First-principles data

| Formula | Space group | Theory | Remark | Bulk/shear modulus ratio | Longitudinal wave velocity [km s⁻¹] | Sound velocity v_T (shear mode) [km s⁻¹] | Average elastic wave velocity v_m [km s⁻¹] | T_D [K] | Theoretical minimum κ_L [W/m-K] | experiment |
|---|---|---|---|---|---|---|---|---|---|---|
| LaPd4Ag | F-43m, cubic | r²SCAN | metallic, and in good metals electrons carry most of the heat | 3.11 | 4.22 | 2.00 | 2.25 | 254 | 0.66 | - |
| ScZr12Zn3 | P4/mmm | r²SCAN | metallic, and in good metals electrons carry most of the heat | 2.08 | 4.81 | 2.60 | 2.91 | 312 | 0.73 | - |
| Sc2PdB6 | Pbam, orthorhombic | r²SCAN | metallic, and in good metals electrons carry most of the heat | 1.37 | 9.03 | 5.49 | 6.07 | 845 | 2.4 | - |
| ordered SrGa0.75Al0.25 | Pmm2, orthorhombic | r²SCAN | metallic, and in good metals electrons carry most of the heat | 1.79 | 3.79 | 2.14 | 2.38 | 224 | 0.45 | - |
| Ca2RhIn3 | P63/mmc, hexagonal | r²SCAN | metallic, and in good metals electrons carry most of the heat | 1.74 | 4.30 | 2.46 | 2.73 | 285 | 0.63 | - |
| LaRh2Sb | R-3m, rhombohedral | r²SCAN | metallic, and in good metals electrons carry most of the heat | 3.61 | 3.83 | 1.72 | 1.94 | 208 | 0.52 | - |
| LaAuSn | F-43m | r²SCAN | - | 2.48 | 3.60 | 1.84 | 2.07 | 202 | 0.44 | - |
| SrAg2ZrF8 | Pmmm, orthorhombic | r²SCAN | - | 3.12 | 4.48 | 2.12 | 2.39 | 291 | 0.81 | - |
| Ba2Sn2Sb2P | C2/m, monoclinic | r2SCAN+rVV10 | metallic, and in good metals electrons carry most of the heat | 2.31 | 3.20 | 1.67 | 1.87 | 174 | 0.35 | - |
| S | C2221, orthorhombic | r2SCAN+rVV10 | - | 1.58 | 3.14 | 1.84 | 2.04 | 208 | 0.45 | S (α, orthorhombic, Fddd): Debye temperature = 527 K (298 K) |
| Ba2CuAu3 | Fmmm, orthorhombic | r²SCAN | metallic, and in good metals electrons carry most of the heat | 2.49 | 2.87 | 1.47 | 1.65 | 162 | 0.35 | - |
| TiNiZn2 | F-43m | r²SCAN | metallic, and in good metals electrons carry most of the heat | 2.74 | 5.41 | 2.68 | 3.01 | 380 | 1.1 | - |
| ScPSe3S | P-1, triclinic | r2SCAN+rVV10 | - | 1.69 | 3.24 | 1.86 | 2.07 | 212 | 0.46 | - |
| ScTaAl2 | P4/mmm, tetragonal | r²SCAN | metallic, and in good metals electrons carry most of the heat | 1.52 | 5.80 | 3.43 | 3.80 | 434 | 1.0 | - |
| Hf4InAsN2 | P-6m2, hexagonal | r²SCAN | metallic, and in good metals electrons carry most of the heat | 1.63 | 5.01 | 2.91 | 3.23 | 381 | 0.95 | - |
| CaHf4N5 | R-3m, rhombohedral | r²SCAN | metallic, and in good metals electrons carry most of the heat | 1.49 | 6.28 | 3.74 | 4.14 | 537 | 1.5 | - |
| CaLa2As2 | P4/mbm, tetragonal | r2SCAN+rVV10 | metallic, and in good metals electrons carry most of the heat | 1.54 | 4.54 | 2.68 | 2.97 | 292 | 0.60 | - |
| Hf2FeNiIr2Al2 | P-4m2 | r²SCAN | metallic, and in good metals electrons carry most of the heat | 2.67 | 4.75 | 2.38 | 2.67 | 324 | 0.88 | - |
| GeI2 | P63mc | r2SCAN+rVV10 | - | 1.77 | 2.50 | 1.42 | 1.58 | 143 | 0.27 | - |
| U2Pd2Sn | P4/mbm | r²SCAN | metallic, and in good metals electrons carry most of the heat | 2.96 | 3.44 | 1.66 | 1.87 | 196 | 0.47 | - |
| Zn5Ga2Al4 | C2/m, monoclinic | r²SCAN | metallic, and in good metals electrons carry most of the heat | 3.13 | 4.27 | 2.02 | 2.27 | 264 | 0.70 | - |
| Cu6GaO8 | Fm-3m | r²SCAN | - | 5.74 | 6.04 | 2.27 | 2.58 | 333 | 1.1 | - |
| MgCo4Ga3 | R-3m, rhombohedral | r²SCAN | metallic, and in good metals electrons carry most of the heat | 1.43 | 5.65 | 3.40 | 3.76 | 488 | 1.3 | - |
| ordered ZrBr0.5Cl1.5 | P-6m2, hexagonal | r2SCAN+rVV10 | - | 1.60 | 3.95 | 2.31 | 2.56 | 270 | 0.60 | - |